Computed values

MACE-MPA-0 (machine-learned potential) predicts that TaW5N6 [#12] has a volume of 10.1 Å3/atom.
PW91 gives Li2PdIn [F-43m] a lowest Γ-point phonon frequency excluding acoustic modes (imaginary reported as negative) of 129.1 cm-1.
PBEsol predicts that NaTlZn2F6 [#25] has a longest Tl bond length in the first coordination shell of 2.996 Å.
PBE predicts that Sr2HfSnO6 [#225] has a heat of formation of -2.75 eV/atom.
r²SCAN gives Ti7C3N4 [R3m] (-1.5% biaxial strain in the (11-20) plane) an average DOS within approximately ±0.4 eV of the Fermi level of 0.301 states/eV per atom, an energy relative to the unstrained structure of 8.539 meV/atom and an average in-plane stress (tensile positive) of -9.659 GPa.
PET-OMat-S (machine-learned potential) gives MnFe2Ni9 [Cmmm] a modulus of rigidity (Hill average) of 93.77 GPa, a VRH-averaged elastic modulus E of 238.2 GPa, a Poisson's ratio (Voigt–Reuss–Hill average) of 0.270, a polycrystalline longitudinal sound velocity of 5.866 km s⁻¹, a polycrystalline shear wave velocity of 3.291 km s⁻¹ and an elastic Debye temperature θD of 488.7 K.
PBEsol gives K2TiWO6 [#38] an a-axis lattice constant of 7.856 Å, a lattice constant b of 5.585 Å, a c-axis lattice parameter of 5.608 Å, a crystallographic density Dx of 5.478 g/cc and a mean nearest-neighbor separation of 1.989 Å.
PBEsol+D3 gives MgSiO3 [#155] (under uniaxial strain of -2.4% in the [1-100] direction) (remark: doubtful) a harmonic mean of the directional hole effective masses of 2.574 m₀.
LDA gives IrAl [#166] a volume of 13.7 Å3/atom.
r²SCAN+D3(BJ) gives ZnSnN2 [#187] (remark: doubtful) an average DOS within approximately ±0.2 eV of the Fermi level of 0.230 states/eV per atom.
HSE03 predicts that a two-dimensional crystal of GeSb2STe3 (uniaxially strained in-plane by +3%, normal to a shortest lattice vector, remaining dimensions unchanged) has a calculated minimum direct band gap of 0.485 eV.
PET-OMat-S (machine-learned potential) gives In2GaAlP4 [#8] a heat of formation of -0.37 eV/atom.
PBE predicts that InGa3N4 [#156] (in the InAl3N4 lattice) has a mean nearest-neighbor separation of 1.939 Å and a mean distance d_avg of the 4 nearest atoms from the Ga site of 1.947 Å.
PBEsol predicts that MgZnO2 [#160] ((10-10) in-plane biaxial strain of -1.5%) has a CBM effective mass of 0.24 m₀.
PBEsol gives MgGaAlO4 [#74] ((001) in-plane biaxial strain of +3%) a volume of 10.2 Å3/atom.
PBE gives MgHgZn2S4 [P3m1] a heat of formation of -0.76 eV/atom.